Crystal & Space group & Theory & Shortest La–Ru distance [Å] & Shortest La–Se distance [Å] \\
\hline
La2RuSe & P4mm & r2SCAN+rVV10 & 2.34 & 2.99 \\